amorphous SiO_x network with stoichiometry x = 1.75 (represented by Si40O70), one H2O molecule by transition-state theory on r2SCAN+rVV10 (remark: not checked against measurements; the glass is a bond-switching model; uncertain by an order of magnitude or more; a real film may be far more permeable) -> log10 of the permeation coefficient in mol/(m·s·Pa) (low-pressure limit, 200 °C, median of 5 cells) -19.2, log10 of the permeation coefficient in mol/(m·s·Pa) (low-pressure limit, 400 °C, median of 5 cells) -18.0, log10 of the permeation coefficient in mol/(m·s·Pa) (low-pressure limit, 900 °C, median of 5 cells) -16.7
Mo(110) + adatom, reaction Mo* + HCOOH(g) → Mo(HCOO)(g) + 0.5 H2(g) at the added Mo atom (originally bonded to 4 Mo), 1.75 nm² cell by r2SCAN+rVV10 (remark: not checked against measurements) -> overall reaction energy per removed atom 4.01 eV
IGZO (InGaZnO4) in P2/m, V(O)–N(O), Ga and Zn ordered in rows, charge +1, on the O site with 2 Ga at 1.88 to 2.15 Å and 2 Zn at 1.97 Å, atom: O with 2 Ga at 1.91 to 1.98 Å and 2 Zn at 2.06 to 2.12 Å, 2.5 Å from the defect by PBEsol ΔSCF on r2SCAN geometries (remark: such values missed their lab check) -> ΔEB(O 1s) relative to the same site in the perfect lattice 0.70 eV, O 1s core-level binding energy shift relative to the average over O sites in the perfect crystal 0.96 eV
NaCl-type AlN with beryllium substituting for 8.33% of the cations and oxygen for 8.33% of the anions, stress-free, one quasi-random Al44Be4N44O4 cell by DFT (PBEsol) (remark: the same calculation in r2SCAN+rVV10 missed its lab check) -> total energy difference with respect to the wurtzite phase 217.8 meV per formula unit
Cd at the (10-12)[1-210] symmetric tilt grain boundary in hcp Ti, one solute atom per 0.81 nm² by RPBE (remark: only its sign in r2SCAN was checked against measurements; the host has moments that may be an artifact) -> ΔW_sep per solute atom (Rice-Wang), solute at the most stable site of either fracture surface, negative for embrittlement -0.90 eV
elementary step CH3C(N)NC(CH2)O* + O* → CH3C(N)NC(CH)O* + OH* on Cu(111) by rev-vdW-DF2 (remark: not checked against measurements) -> reaction energy for separately adsorbed reactants and products 0.22 eV
wurtzite-type AlN with scandium substituted on 8.33% of the cation sites, (0001) film at +3% biaxial strain, one quasi-random Al44Sc4N48 cell, uniform polarization reversal through the layered hexagonal structure by DFT-LDA (remark: the same calculation in r2SCAN+rVV10 missed its lab check; real films switch at far lower fields) -> forward intrinsic coercive field (maximum-slope estimate from the switching path) 17.0 MV/cm, backward intrinsic coercive field (maximum-slope estimate from the switching path) 17.0 MV/cm
the gas-phase dissociative electron attachment e⁻ + ZrCl2(NMe2)2 → ZrCl(NMe2)2 + Cl⁻ by ωB97M-V//ωB97X-D3(BJ) (remark: not checked against measurements) -> minimum energy thermochemically required for the reaction at 0 K 1.65 eV
gaseous MoH2Cl3⁺, triplet, rearranged, cation of: trichlorodihydridomolybdenum by ωB97X-D3(BJ) -> net atomic charge of molybdenum in the Hirshfeld scheme 0.78 e, Hirshfeld (stockholder) charge of each H atom 0.10 e, Hirshfeld (stockholder) charge of each Cl atom 0.01 e, Hirshfeld spin density on Mo 1.47, integrated spin density on each H atom (Hirshfeld partitioning) 0.03, integrated spin density on each Cl atom (Hirshfeld partitioning) 0.15
a Si dangling bond (backed by three O) near the interface of SiO2 on Si(001) (model 3), 3.6 Å into the amorphous SiO2 from interface 2, total charge 0, reaction: Si• + NH3 → Si-NH2 + H by r2SCAN meta-GGA (remark: one path at one site in one model; the bonds that change differ from those named; not checked against measurements) -> ETS relative to neutral DB + NH3(g) 0.06 eV
short-circuited LaNiO3(001)/ZrO2(001)/LaNiO3(001) capacitor with a polar Pca2_1 film and LaO-terminated electrodes, 8 cation planes thick, cubic perovskite LaNiO3 strained to fit the film, abrupt single-domain model, polarization counted from cubic fluorite by LDA on r2SCAN+rVV10 geometries (remark: the same calculation in HSE06 missed its lab check; the electrode is strained by up to 5.7%; an electrode reconstructed) -> electron barrier height for polarization directed away from the interface 2.45 eV, EC − EF at the interface that the polarisation points towards 2.14 eV, hole barrier Φh at the interface with negative bound polarization charge 1.32 eV, p-type SBH (polarization into the interface) 1.62 eV
gas-phase dissociation AlMe2(SH)⁺ → AlMe(SH) + CH3⁺ by ωB97M-V//ωB97X-D3(BJ) (remark: not checked against measurements) -> dissociation energy at 0 K 4.13 eV
In-Ga-Zn oxide (amorphous, 1:3:6 metal atomic ratio), hydroxyl's H at an O vacancy holding two H (charge +2) by HSE06 on r2SCAN geometries (remark: such values missed their lab check, which had only other elements; a learned potential made the glass; some sites aren't minima in HSE06; some sites include a lasting rearrangement of the glass) -> mean magnitude of the ²H quadrupolar coupling constant C_Q over 4 sites 0.252 MHz, ²H quadrupole coupling e²qQ/h (C_Q), smallest magnitude among 4 sites 0.224 MHz, ²H C_Q magnitude (max. of 4 sites) 0.286 MHz, 1σ spread in the magnitude of C_Q(²H) across 4 sites 0.031 MHz
originally bare (10-10) face of wurtzite-type ZnO after uptake of 6.0 HF molecules per square nanometer, removal of one surface atom as ZnF2(g), 1.34 nm² cell by rev-vdW-DF2//r2SCAN+rVV10 (remark: not checked against measurements; a rebuilt layer, which a real surface needn't reach; an upper bound) -> removal energy of the most easily removed site found, with surface species providing any ligands 3.10 eV
amorphous SiO2 bearing 4.1 silicon-bound CH3 groups per square nanometer, C atom (in a molecule with no bond to the surface; bonded to H and 2 C; one of 4 alike) of intact adsorbed benzotriazole, coverage 0.69 per nm² by r2SCAN ΔSCF on r2SCAN+rVV10 geometries (remark: its lab check passed, but had no case like this; one small patch, and a learned potential made the glass) -> C 1s core-level binding energy (CLBE, from the surface's pre-adsorption vacuum level, aligned to one measured peak) 289.31 eV
a-Ga2O3, O atom (bonded to 3 Ga at 1.84 to 1.90 Å) (the higher in coupling of 2 such), defect-free, quenched sample 1 by r2SCAN meta-GGA (remark: such values missed their lab check; a learned potential made the glass) -> C_Q (e²qQ/h) of ¹⁷O 5.36 MHz, EFG asymmetry parameter η 0.07
In-Ga-Zn oxide (amorphous, 5:1:3 metal atomic ratio), Zn atom (bonded to 3 O; 3.01 Å from the defect) at interstitial H (charge +1; as a hydroxyl; nearest metals Zn at 2.3 Å, In at 2.6 Å, In at 2.7 Å, In at 2.7 Å and Zn at 3.0 Å) by HSE06 on r2SCAN geometries (remark: such values missed their lab check; a learned potential made the glass) -> ⁶⁷Zn C_Q 55.2 MHz
gas-phase reaction SeH(iBu) → SeH2 + Me2C=CH2 by ωB97M(2)//PBE0-D3(BJ) (remark: not checked against measurements) -> one-step enthalpy of the transition state relative to the reactants at 298 K 274.7 kJ/mol
perovskite SrHfO3 supercell of 8 formula units with 1 Hf replaced by Mg and another 2 by Nb, lowest arrangement found, stress-free, space group P-1, pseudocubic axes a ≤ b ≤ c by PBEsol on r2SCAN+rVV10 geometries (remark: not checked against measurements) -> average Born effective charge of O along the a axis -2.75 e, avg. O Born effective charge (BEC, bb component) -2.71 e, ⟨Z*cc⟩ of O -2.73 e
Al3Ta(110), Al-terminated: cyclo[CCCHCHCH]* → CHCHCHCC* by optB88-vdW//rev-vdW-DF2 (remark: not checked against measurements) -> reaction energy for separately adsorbed reactants and products 0.07 eV
the reaction Ir(EtCp)(chd)(g) + 3/2 HCHO(g) → Ir(s) + C6H6(g) + 7/2 C2H4(g) + 3/2 CO(g), chd: 1,3-cyclohexadiene by optB88-vdW//rev-vdW-DF2 (remark: this method missed its lab check, putting depositions too far uphill) -> reaction energy without zero-point or thermal corrections 0.74 eV, free energy change of the reaction at 200 °C, 1 bar of each gas -2.26 eV, free energy change of the reaction at 300 °C, 1 bar of each gas -2.83 eV, free energy change of the reaction at 400 °C, 1 bar of each gas -3.40 eV
1,3-dimethylimidazol-2-ylidene adsorbed on amorphous Si3N4 with 4.3 NH2 and 4.3 NH per nm², coverage 0.86 per nm², intact by r2SCAN+rVV10 (remark: one small patch, and a learned potential made the glass; the surface is metastable, as it has a lower form) -> energy cost of deforming the surface to its adsorbed geometry 0.16 eV, adsorbate deformation energy 0.02 eV, interaction energy of the deformed adsorbate and surface -1.08 eV, non-local dispersion part of the adsorption energy -0.42 eV
Cu-decorated Σ7(321)/[-111] STGB in fcc-Rh, substituting for Rh, 3.7 solute atoms per nm² by r2SCAN + Landauer transport (remark: this method missed its lab check on pure metals' clean boundaries; may not be converged) -> ΔγGB (specific resistance change from the clean GB) -0.054 fΩ m², AR 0.449 fΩ m², ⟨R⟩, average electron reflection probability 51.0 %, area-normalized Landauer conductance 1.134 ×10¹⁵ S/m²
3C-silicon carbide, point defect Se(C), charge +1, 1 unpaired electron, no free-carrier scattering, 1e20 defects/cm³ by PBEsol (partly with r2SCAN force constants) + T-matrix and Boltzmann transport (remark: the same calculation in r2SCAN missed its lab check on dopants that give free carriers; leaves out scattering by the defect's spin or reorientation; may not be converged in the phonon mesh) -> lattice thermal conductivity at room temperature with defect scattering from the mass difference only 212 W/(m K)